Formula	System	Functional	Remark	Adsorption energy (against half a free Al2Me6 molecule) [eV]
AlMe3 adsorbed on Si(111), with one CH3 on each top Si atom	coverage 0.87 per nm², intact	ωB97M-V//r²SCAN+rVV10	not checked against measurements	-0.02